Computed values

[DFT-HSE06] RbCoAsF₆ [No. 1]: sizes of the largest moments within atomic spheres (Co) = 2.58 μB
[DFT-HSE06] Ta₃MoSeS₇ [No. 160]: sizes of the largest moments within atomic spheres (Ta) = 0.37 μB